Computed values

compound  space group  case  functional  remark  result
Ti3TaSi2Ge2  Pmm2  point defect Mo(Ta), 1/4 substitution  vdW-DF3-opt2  doubtful: it includes the strain energy of another functional's geometry  substitutional energy 0.29 eV
SnCd2Se4  I-4  -  HSE  -  unit-cell parameter a 5.871 Å; cell parameter along the c axis 11.91 Å
Sn2Pb5Se7  Immm  neutral point defect V(Se) (site 4 of 4), vs. pure elements, 28 atoms/cell  MACE-MPA-0 (machine-learned potential)  -  formation energy E_f 1.96 eV
CdBa2B2O6  C2/m  -  HSE03  -  calculated lowest direct bandgap 4.721 eV
(1 0 0) CuAuNi2 surface  I-4m2  t_film = 7.3 Å  GGA-PBEsol  -  surface formation energy 1.99 J/m^2
MgCaSr2Cl8  Immm  -  HSE  -  ΔH_mix relative to SrCaCl4 (Cmmm) and SrMgCl4 (Cmmm) 2.105 meV/atom
(1 0 1) Ga4Co5Mg surface  P4/mmm  t_film = 11.2 Å  GAM  -  work function Φ 3.83 eV
Zr3TiCu2Au6  I4mm  -  r²SCAN  -  mass density 12.85 g/cm3; average nearest-neighbor distance ⟨dNN⟩ 2.799 Å; unit-cell parameter a 4.928 Å; cell parameter along the c axis 17.35 Å; average nearest-neighbor distance around Zr (CN = 10) 2.869 Å; average nearest-neighbor distance around Ti (CN = 10) 2.865 Å
SnY3C  R-3m  point defect S(C), 1/7 substitution  TM  -  N(E) within ~0.4 eV of EF 0.490 states/eV per atom
1T-SnSSe  -  2D form, 5 monolayers  DFT-LDA  -  direction-averaged hole mass mh (harmonic mean) 0.710 m0
cubic trivanadium silicide  -  point defect As(Si), 1/8 substitution  MS-PBEl  -  N(E) within ~0.4 eV of EF 1.174 states/eV per atom
(1 0 0) arsenopyrite-type FeAsTe surface  -  t_film = 11.2 Å  r²SCAN  -  electron affinity χ 4.75 eV
(0 0 1) Zn2Pt2Ti surface  C2/m  t_film = 4.4 Å  HSE  -  work function Φ 4.43 eV
Al3Co2Ir  P4/mmm  point defect In(Ir), 1/4 substitution  GGA-PBEsol  -  N(E) within ~0.4 eV of EF 0.462 states/eV per atom; spin polarization near the Fermi level 12.65 %; maximum site-projected spin moment 0.461 Bohr magnetons
(0 1 0) Cr4N surface  Fdd2  t_film = 9.2 Å  PET-OMat-S (machine-learned potential)  -  surface formation energy 2.77 J/m^2
Mo7Ag  P4/mmm  neutral Mo vacancy (site 3 of 3), 32-atom cell  GGA-PBEsol  -  N(E) within ~0.4 eV of EF 0.873 states/eV per atom